Computed values

## monoclinic radon tetrafluoride (P21/c, #14)
r2SCAN+rVV10 results
ΔE(VB1–VB2): 0.75 eV

## Ca2OSe (P4/nmm)
DFT-r2SCAN results
ΔE(VB1–VB2): 0.02 eV

## orthorhombic magnesium tetraborate (Cmcm, #63)
DFT-r2SCAN results
ΔE(VB1–VB2): 0.00 eV

## orthorhombic La2AgSbS5 (Cmc21, #36)
DFT-r2SCAN results
ΔE(VB1–VB2): 0.52 eV

## SNAS (Sr3Al3NbSi2O14)
DFT-r2SCAN results
ΔE(VB1–VB2): 0.01 eV

## shandite-type Co3InSnS2
DFT-r2SCAN results
ΔE(VB1–VB2): 0.51 eV

## orthorhombic calcium magnesium silicide (Pnma, #62)
DFT-r2SCAN results
ΔE(VB1–VB2): 0.03 eV

## Zr2ON2 (P1)
DFT-r2SCAN results
ΔE(VB1–VB2): 0.08 eV

## orthorhombic Ra(HF2)2 (Fddd, #70)
DFT-r2SCAN results
ΔE(VB1–VB2): 0.00 eV

## C17H15BrO3S (P-1)
r2SCAN+rVV10 results
ΔE(VB1–VB2): 0.11 eV

## triclinic C11H11ClN2O2S (P-1, #2)
r2SCAN+rVV10 results
ΔE(VB1–VB2): 0.05 eV

## tetragonal Ag4SiP8 (I41/a, #88)
DFT-r2SCAN results
ΔE(VB1–VB2): 0.01 eV